Computed values

Within transition-state theory on r²SCAN+rVV10, (dimethylamino)trimethylsilane adsorbed on ruthenium (0001) surface with an ordered (2×2) oxygen adlayer in hcp hollows at 1/4 monolayer coverage (1.01 nm² cell) (remark: not checked against measurements) is found to have an Arrhenius activation energy of molecular desorption at 250 °C of 1.14 eV, a base-10 logarithm of the Arrhenius A factor for non-dissociative desorption in s⁻¹ at 250 °C of 18.6, a log10 of the first-order rate constant for molecular desorption in s⁻¹ at 150 °C of 5.0, a log10 of the first-order rate constant for molecular desorption in s⁻¹ at 250 °C of 7.7, a log10 of the first-order rate constant for molecular desorption in s⁻¹ at 350 °C of 9.4 and a log10 of the first-order rate constant for molecular desorption in s⁻¹ at 450 °C of 10.6.
Ge_Zn in zincite (zinc monoxide) (in its lowest form at each charge) was studied in r2SCAN (remark: not checked against measurements), where its Ω_rel for q = +2 with E_F at the valence-band maximum equals 6.5 Å^3, its relaxation volume in charge state +2 with the Fermi level at the conduction band minimum equals 9.8 Å^3, its linear strain dependence of the formation energy under in-plane biaxial tension on (001), defect charge +2, Fermi level pinned at the valence band edge equals -88 meV/% and its slope of defect formation energy vs. tensile strain, uniaxial stress along [100], charge +2, Fermi level at the valence band edge equals -23 meV/%.
Within r2SCAN, a Zn atom (bonded to 3 O; to 4 O without the defect; 2.58 Å from the defect) at an O vacancy (charge 0; the missing O was bonded to 1 In, 1 Ga and 2 Zn; nearest metals Ga at 1.7 Å, In at 1.8 Å, Zn at 2.5 Å, Zn at 2.6 Å and Ga at 3.4 Å) in amorphous InGaZnO4 (cooled at 270 K/ps) (remark: not checked against measurements; a learned potential made the glass; with the core hole its sign may differ) is found to have an initial-state chemical shift of the Zn 1s binding energy from its mean in the defect-free film of 0.09 eV and a Zn 1s BE shift (initial state only, same atom, defective minus pristine) of 0.71 eV.
a single Mo interstitial in borosilicate glass containing four B per 15 Si atoms (charge +3, mean over cells' lowest sites) was studied in r2SCAN (remark: the glass is a bond-switching model), where its Bader effective charge of Mo, positive for electron loss equals 1.98 e and its total magnetic moment equals 3 μ_B.
The reaction triazole → C2H3N3* (with its ring open; triazole = 1,2,4-triazole) on bare Cu(111) (0.88 nm² cell) was studied in RPBE//r²SCAN+rVV10 (remark: not checked against measurements), where its ΔE, separated reactants → adsorbed products, annealed surface equals 0.32 eV.
Within PBEsol, the polar Pca2₁ phase of HfO2 with 3.12 cat.% C (stress-free, one quasi-random Hf31CO64 cell) (remark: not checked against measurements) is found to have a lattice parameter a of 5.227 Å, a b-axis lattice parameter of 5.024 Å and a c of 5.045 Å.
the aqueous cleavage of the Ge-Ge bond of Ge(GeH3)(OH)2-GeH3 (a cluster model of germanium) by OH⁻ (3 further explicit waters, etchant at 1 mol/L, associative path) was studied in ωB97M-V/SMD//B3LYP-D4 (remark: this method missed its lab check; ωB97M-V's barriers for Ge and SiGe are far above those from measured etch rates), where its contribution of the gas-phase electronic energy to Δ‡G at T = 25 °C equals -84.1 kJ mol⁻¹, its continuum solvation contribution to the Gibbs energy of activation at 25 °C equals 97.7 kJ mol⁻¹, its zero-point correction to the Gibbs free energy barrier at 25 °C equals 1.7 kJ mol⁻¹, its thermal enthalpy contribution to the Gibbs free energy of activation at 25 °C equals -4.0 kJ mol⁻¹ and its −TΔ‡S (25 °C) equals 63.3 kJ mol⁻¹.
Within optB88-vdW//rev-vdW-DF2, AlH(CH3)2Cl(ads) + Ti(CH3)Cl2(ads) → Ti(CH3)2Cl2(ads) + AlH(CH3)Cl(ads) on Al-terminated γ-TiAl(110) (remark: the same calculation in rev-vdW-DF2 missed its lab check; a bond is so stretched that an adsorbate may be little more than its pieces; close to its periodic image, so may depend on the cell's size; a lower path, on which other bonds change too, may exist; the barrier may be far too high, as the path may not begin at the reactant's lowest pose; only an estimate, as no saddle converged) is found to have an activation energy E_a (reference: reactants adsorbed separately) of 0.71 eV.